[r²SCAN] Mg₄In₃ in P6₃/m: real part of the dielectric constant at a wavelength of 633 nm = -37, imaginary permittivity ε″ at 633 nm = 15
[r2SCAN shifted to the HSE06 gap + spin-orbit coupling] SrPb₃Br₈ in R3̄m: ordinary index no at 589 nm (E ⊥ c) = 2.27, refractive index for 589 nm light polarised parallel to the c-axis = 2.15
[r²SCAN] Cu₅As in P6̄2m: ⟨V_Bader⟩(Cu) = 11.5 Å³, ⟨V_Bader⟩(As) = 16.1 Å³
[r2SCAN shifted to the HSE06 gap] K₃Rh₃NpS₈ in R3̄m: theoretical onset energy in excess of the band gap Eg = 0.24 eV, optical absorption edge at 10 μm⁻¹ (direct transitions only) = 2.80 eV, absorption coefficient at 589 nm from direct transitions = 0.22 per μm, ideal PCE at 0.5 μm absorber thickness (direct transitions only) = 15.5 %